First-principles data

According to HSEsol, LaSbSiO6 (P-6c2) has a total magnetic moment per atom of 0.00 μB/atom. At the r2SCAN+U level, Ba2CuMoO6 (Cmc21) (remark: the magnetic order is undecided) shows a total magnetic moment per atom of 0.10 μB/atom.